DFT results

[r2SCAN meta-GGA] Ga2RuNiSc2 (Pmma), 2/2 superlattice: mean separation ⟨d⟩ between nickel and its 12 closest neighbors = 2.756 Å
[r2SCAN meta-GGA] RhNiTa2 (Pmm2), 1/1 superlattice: mean separation ⟨d⟩ between nickel and its 12 closest neighbors = 2.764 Å